Calculated properties

Compound  Symmetry  System  Theory  Remark  Mean electronic dielectric constant ε_∞  Zero-frequency electronic refractive index (directional average)  measured
In2S3  Fddd  -  DFT-PBEsol  doubtful  8.550  2.924  In2S3 (I41/amd): electronic permittivity 6.5; In2S3 (γ, P-3m1): refractive index 2.84 (300 K, Sb-doped)
La2LuAlO6  P2_1/c  constrained to the La2LuScO6 lattice  r2SCAN+D3(BJ)-ATM  -  4.336  2.082  -